Simulation summary

crystal, system, theory, remark, "energy of the slab's highest occupied electronic state, with the vacuum level at zero [eV]", LUMO energy of the slab with respect to the vacuum level [eV]
"Si(100)-(2×1) slab with one H per dimer atom, after 3.4 HCl molecules per nm² are adsorbed", "periodic surface cell, 1.18 nm² in area", HSE06//r²SCAN+rVV10, "a rebuilt layer, which a real surface needn't reach; r2SCAN+rVV10 missed its lab check on level shifts", -6.03, -3.99